Calculated properties

| compound | symmetry | functional | shear elastic modulus [GPa] | E [GPa] |
|---|---|---|---|---|
| Ba16Co15SbO48 | P-1 | r2SCAN+U | 27 | 74 |